Computed values

SiGe<sub>5</sub>N<sub>8</sub> (No. 9)
functional: GGA-PBEsol
isotropic shear modulus μ (Hill approximation): 96.02 GPa
Hill-averaged Young's modulus: 244.9 GPa